Calculated properties

hexagonal TaSnS2Te2 [P-6m2, no. 187]; PBE+D3(BJ); V/N 23.3 Å³ per atom